r²SCAN, harmonic predicts that ZrFeAl (Amm2) has a lowest zone-centre optical mode frequency calculated with r2SCAN (negative if imaginary) of 102 1/cm, a highest q = 0 phonon frequency from the analytic part of the r2SCAN dynamical matrix of 463 1/cm, a DFT (r2SCAN) frequency of the lowest-lying period-doubling lattice mode (imaginary taken as negative) of 57 1/cm, a r2SCAN most negative phonon frequency (0 if no imaginary modes) of 0 1/cm, a highest r2SCAN phonon frequency of 464 1/cm and an average phonon frequency ⟨ω⟩ calculated with r2SCAN of 211 1/cm. r²SCAN+D4 predicts that Ge3AsTe6 (P21/m) has a volume per atom of 29.2 Å3/atom. the study of a defect (r²SCAN, against HSE06's band edges) predicts that the point defect Nᵢ in Cd1 Cu2 S3 Se1 Sn1 (Cm) has a formation energy of the defect with the Fermi level at mid-gap, under growth conditions that favour it of 3.83 eV and a ΔEf of the interstitial (EF at mid-gap, μ of the pure element) of 2.80 eV. HSEsol gives Ag16 Ca7 La1 Te16 (P3̄m1) a largest atomic magnetic moment of 0.10 Bohr magnetons and a μ_0M_s of 0.01 T. r²SCAN+U predicts that Ca8 Mo15 O32 Ta1 (C2) has a largest atomic magnetic moment of 1.75 Bohr magnetons, a μ_0M_s of 0.02 T and an E(lowest non-FM order) − E(FM) of -134 meV per magnetic atom. r2SCAN predicts that a (0 0 1)-oriented surface of ThCr2Si2-type LaCo₂P₂ (I4/mmm) has a r²SCAN ΔE_ads(H) of -0.61 eV, an E_ads of CH₃ (r2SCAN) of 0.02 eV and a difference in adsorption energy (H minus CH₃) at the r2SCAN level of -0.63 eV. r2SCAN gives the point defect Vac(Sn)⁰ in Ru4 Sn6 Y1 (I4̄2m) (Sn-rich) an energy of formation of 2.99 eV. r2SCAN predicts that the (31-42) surface of NdGa3(BO3)4 (R32) has a surface formation energy of 1.24 J m-2. r2SCAN gives a (1 0 1̄)-oriented surface of C6 Nb5 Ti1 (C2/m) a vacuum work function of 3.61 eV. r2SCAN gives a (011̄5)-oriented surface of Li4 Mg1 (R3̄m) a vacuum work function of 3.46 eV. r2SCAN predicts that Cd1 O4 Pu1 (C2/m) has a shear modulus of 33 GPa and a Young modulus of 91 GPa. HSEsol predicts that CaInI3 (Cmcm) has a volume per atom of 38.2 Å3/atom. r2SCAN gives a neutral N vacancy in MgZr6N (P-1) a vacancy-induced Δμ_tot of 0.00 Bohr magnetons. r²SCAN+rVV10 gives a (112̄0)-oriented surface of Cu2 Ge1 S4 Sr1 (P3₂21) (remark: may be polar) a surface formation energy of 0.78 J m-2. HSE06 gives Ga1 Nd1 Te2 (Cmcm) (remark: 4f levels left out) a calculated bandgap energy of 0.00 eV. PBEsol predicts that a (1 0 2)-oriented surface of ordered RhIn₀.₅Ga₀.₅ (P4/mmm) has a surface formation energy of 1.42 J m-2. r2SCAN gives Mn24Fe5 (Fmm2) a volumetric mass density of 6.69 g/cm³, an energy above the convex hull of competing phases of 120 meV atom⁻¹, an atomization energy per atom of 3.36 eV/atom and a DOS(EF) of 0.82 per eV per atom. r2SCAN predicts that the (11-24) surface of KCuSe (P63/mmc) has a surface formation energy of 0.35 J m-2. r2SCAN gives a (1 1 1)-oriented surface of Al2 Pd1 Sr2 (C2/c) a surface formation energy of 0.80 J m-2. r2SCAN gives Ca2 Mn1 O6 Ta1 (P2₁/m) an enthalpy of formation of -3.03 eV/atom. r2SCAN gives a (0 1 1)-oriented surface of Mg3 Mn4 Si4 (Immm) a surface formation energy of 1.27 J m-2. r²SCAN+rVV10 gives the (001) surface of Ag2ZnSnS4 (I-42m) (remark: may be polar) a surface formation energy of 1.29 J m-2. r2SCAN gives K₃VO₄ (tripotassium orthovanadate) (I4̄2m) an enthalpy of formation of -2.30 eV/atom. G0W0 with spin-orbit coupling predicts that Ag1 In1 S5 Zn3 (P1) has a calculated bandgap energy of 2.60 eV. r²SCAN+rVV10 gives a (1 0 1)-oriented surface of Ag2 Cd1 S1 Se3 Sn1 (P1) a surface formation energy of 0.44 J m-2. HSE06 predicts that CaV3O8 (P21/m) has a calculated bandgap energy of 1.94 eV. r2SCAN predicts that Ba2 Co1 O5 Y1 (P2₁/c) has a net spin moment of 0.00 μB per atom. r2SCAN predicts that a (0 1 1)-oriented surface of Co1 Mn1 P2 (Pmc2₁) has a surface formation energy of 1.25 J m-2. HSE06 gives BS (boron monosulfide) (R3m) a calculated minimum direct band gap of 4.24 eV. RPBE gives a (1 1 3)-oriented surface of Co3 Ni8 (C2/m) an Ead of N using RPBE of 0.02 eV. r²SCAN+rVV10 predicts that A15 Mo₃Pt (Pm3̄n) has a shear modulus of 94 GPa and a Young modulus of 253 GPa. r2SCAN predicts that Al1 Ho2 Os2 (Immm) (remark: 4f moments left out) has a net spin moment of 0.00 μB per atom.